Computed values

| Compound | Symmetry | Functional | E_surf [J/m2] |
|---|---|---|---|
| MgGe2O5(100) surface | Cmcm | r2SCAN meta-GGA | 0.90 |